Calculated properties

α-cristobalite SiO2(101) with 4.9 Q3 silanols (single Si-OH) per nm², reaction O-Ta(NMe2)4* + OH → O-Ta(NMe2)3(OH)* + NMe2 (ligand's substitution by a radical; following O-H* + Ta(NMe2)5 → O-Ta(NMe2)4* + HNMe2; the grafted Ta is bonded to one O of the surface), periodic surface cell, 1.63 nm² by RPBE//r2SCAN+rVV10 (remark: not checked against measurements; an electron probably moves on adsorption; the surface has already gained unpaired spins) -> precursor-state adsorption energy before reaction (negative = bound) -2.33 eV